crystal & space group & theory & result \\
\hline
tetragonal magnesium zinc chromium oxide (Mg30ZnCrO32) & P4/mmm, no. 123 & r²SCAN+U & average partial charge on magnesium by Bader partitioning 1.74 e; average partial charge on zinc by Bader partitioning 1.29 e; average partial charge on chromium by Bader partitioning 1.42 e; average partial charge on oxygen by Bader partitioning -1.72 e \\
monoclinic C3H5F5O2S & P2_1/c, no. 14 & r²SCAN+rVV10 & average partial charge on carbon by Bader partitioning 0.54 e; average partial charge on hydrogen by Bader partitioning 0.22 e; average partial charge on oxygen by Bader partitioning -1.23 e; average partial charge on sulfur by Bader partitioning 3.22 e; average partial charge on fluorine by Bader partitioning -0.69 e \\
Ti2Ga3Al & Cmmm & r2SCAN & average partial charge on titanium by Bader partitioning 1.07 e; average partial charge on gallium by Bader partitioning -0.83 e; average partial charge on aluminum by Bader partitioning 0.34 e \\
rhombohedral strontium copper fluoride (SrCuF6) & R-3m, no. 166 & r2SCAN & average partial charge on strontium by Bader partitioning 1.78 e; average partial charge on copper by Bader partitioning 1.82 e; average partial charge on fluorine by Bader partitioning -0.60 e \\
rhombohedral Mn2Ti3Sb(PO4)6 & R3, no. 146 & r²SCAN+U & average partial charge on manganese by Bader partitioning 1.63 e; average partial charge on titanium by Bader partitioning 2.39 e; average partial charge on antimony by Bader partitioning 2.15 e; average partial charge on phosphorus by Bader partitioning 3.90 e; average partial charge on oxygen by Bader partitioning -1.50 e \\
Tl3CuMn2Cl8 & P-3m1 & r²SCAN+U+rVV10 & average partial charge on thallium by Bader partitioning 0.79 e; average partial charge on copper by Bader partitioning 0.73 e; average partial charge on manganese by Bader partitioning 1.39 e; average partial charge on chlorine by Bader partitioning -0.73 e \\
La4P3O4 & Amm2 & r2SCAN & average partial charge on lanthanum by Bader partitioning 2.01 e; average partial charge on phosphorus by Bader partitioning -0.89 e; average partial charge on oxygen by Bader partitioning -1.35 e \\
monoclinic intermetallic YSc2 & Cm, no. 8 & r2SCAN & average partial charge on yttrium by Bader partitioning 0.20 e \\
monoclinic Ba2SiSe2S2 & P2_1/m, no. 11 & r²SCAN+rVV10 & average partial charge on barium by Bader partitioning 1.50 e; average partial charge on silicon by Bader partitioning 2.48 e; average partial charge on selenium by Bader partitioning -1.32 e; average partial charge on sulfur by Bader partitioning -1.42 e \\
triclinic cerium silver bromide (CeAgBr6) & P-1, no. 2 & r²SCAN+rVV10 & average partial charge on silver by Bader partitioning 0.62 e; average partial charge on cerium by Bader partitioning 2.02 e; average partial charge on bromine by Bader partitioning -0.44 e \\
tetragonal ytterbium osmium silicide (YbOs2Si2) & I4/mmm, no. 139 & r2SCAN & average partial charge on ytterbium by Bader partitioning 1.56 e; average partial charge on osmium by Bader partitioning -1.49 e; average partial charge on silicon by Bader partitioning 0.71 e \\
NiSiTe & Pca21 & r2SCAN & average partial charge on nickel by Bader partitioning -0.32 e; average partial charge on silicon by Bader partitioning 0.55 e; average partial charge on tellurium by Bader partitioning -0.23 e \\
monoclinic potassium copper palladium chloride (K2Cu2PdCl6) & C2/m, no. 12 & r²SCAN+rVV10 & average partial charge on potassium by Bader partitioning 0.87 e; average partial charge on copper by Bader partitioning 0.64 e; average partial charge on palladium by Bader partitioning 0.58 e; average partial charge on chlorine by Bader partitioning -0.60 e \\
ScZrAu2Ga2 & P-6m2 & r2SCAN & average partial charge on scandium by Bader partitioning 1.66 e; average partial charge on zirconium by Bader partitioning 1.55 e; average partial charge on gold by Bader partitioning -1.45 e; average partial charge on gallium by Bader partitioning -0.16 e \\
orthorhombic titanium nickel hydride (TiNiH3) & Cmcm, no. 63 & r2SCAN & average partial charge on titanium by Bader partitioning 1.61 e; average partial charge on nickel by Bader partitioning -0.20 e; average partial charge on hydrogen by Bader partitioning -0.47 e \\
rhombohedral barium manganese oxide (Ba6Mn5O15) & R32, no. 155 & r²SCAN+U & average partial charge on barium by Bader partitioning 1.60 e; average partial charge on manganese by Bader partitioning 1.83 e; average partial charge on oxygen by Bader partitioning -1.25 e \\
monoclinic lithium thallium protactinium selenide (Li3TlPa2Se6) & C2/m, no. 12 & r²SCAN+rVV10 & average partial charge on lithium by Bader partitioning 0.91 e; average partial charge on thallium by Bader partitioning 0.49 e; average partial charge on protactinium by Bader partitioning 2.08 e; average partial charge on selenium by Bader partitioning -1.23 e \\
monoclinic CuGaOS & P2_1/c, no. 14 & r2SCAN & average partial charge on copper by Bader partitioning 0.52 e; average partial charge on gallium by Bader partitioning 1.74 e; average partial charge on oxygen by Bader partitioning -1.32 e; average partial charge on sulfur by Bader partitioning -0.95 e \\
Li2AgNpCl8 & P-1 & r²SCAN+U & average partial charge on lithium by Bader partitioning 0.91 e; average partial charge on silver by Bader partitioning 0.86 e; average partial charge on neptunium by Bader partitioning 2.37 e; average partial charge on chlorine by Bader partitioning -0.63 e \\
Cu2GeS3 & Fdd2 & r2SCAN & average partial charge on copper by Bader partitioning 0.55 e; average partial charge on germanium by Bader partitioning 1.30 e; average partial charge on sulfur by Bader partitioning -0.80 e \\
tetragonal intermetallic CaMgIn & P4/nmm, no. 129 & r2SCAN & average partial charge on calcium by Bader partitioning 1.35 e; average partial charge on magnesium by Bader partitioning 1.26 e; average partial charge on indium by Bader partitioning -2.61 e \\
orthorhombic intermetallic IrSn4 & Ccce, no. 68 & r2SCAN & average partial charge on iridium by Bader partitioning -1.33 e; average partial charge on tin by Bader partitioning 0.33 e \\
tetragonal intermetallic La3Y4 & I4/mmm, no. 139 & r2SCAN & average partial charge on lanthanum by Bader partitioning -0.02 e; average partial charge on yttrium by Bader partitioning 0.10 e \\
SrMnF6 & R-3 & r²SCAN+U & average partial charge on strontium by Bader partitioning 1.78 e; average partial charge on manganese by Bader partitioning 2.29 e; average partial charge on fluorine by Bader partitioning -0.68 e \\
orthorhombic intermetallic V3Ru5 & Cmmm, no. 65 & r2SCAN & average partial charge on vanadium by Bader partitioning 1.16 e; average partial charge on ruthenium by Bader partitioning -0.69 e \\
monoclinic hafnium iron phosphide (Hf2FeP) & P2_1/m, no. 11 & r2SCAN & average partial charge on hafnium by Bader partitioning 1.46 e; average partial charge on iron by Bader partitioning -1.22 e; average partial charge on phosphorus by Bader partitioning -1.70 e \\
orthorhombic scandium hafnium rhodium germanide (Sc2HfRh3Ge3) & Amm2, no. 38 & r2SCAN & average partial charge on scandium by Bader partitioning 1.60 e; average partial charge on hafnium by Bader partitioning 1.69 e; average partial charge on rhodium by Bader partitioning -0.90 e; average partial charge on germanium by Bader partitioning -0.73 e \\
FrAgCl4 & C2/c & r²SCAN+rVV10 & average partial charge on francium by Bader partitioning 0.89 e; average partial charge on silver by Bader partitioning 0.94 e; average partial charge on chlorine by Bader partitioning -0.46 e \\
orthorhombic BaCaCuGe2Si & Fmmm, no. 69 & r2SCAN & average partial charge on barium by Bader partitioning 1.22 e; average partial charge on calcium by Bader partitioning 1.44 e; average partial charge on copper by Bader partitioning -0.44 e; average partial charge on germanium by Bader partitioning -0.85 e; average partial charge on silicon by Bader partitioning -0.52 e \\
rhombohedral intermetallic Pd3AuAl4 & R3, no. 146 & r2SCAN & average partial charge on palladium by Bader partitioning -1.77 e; average partial charge on gold by Bader partitioning -2.03 e; average partial charge on aluminum by Bader partitioning 1.83 e \\
triclinic C8H7NO4S & P-1, no. 2 & r²SCAN+rVV10 & average partial charge on carbon by Bader partitioning 0.20 e; average partial charge on hydrogen by Bader partitioning 0.19 e; average partial charge on oxygen by Bader partitioning -0.88 e; average partial charge on nitrogen by Bader partitioning 0.31 e; average partial charge on sulfur by Bader partitioning 0.23 e \\
monoclinic CuPtAsO6 & C2/c, no. 15 & r²SCAN+U & average partial charge on copper by Bader partitioning 1.36 e; average partial charge on platinum by Bader partitioning 1.79 e; average partial charge on arsenic by Bader partitioning 2.83 e; average partial charge on oxygen by Bader partitioning -1.00 e \\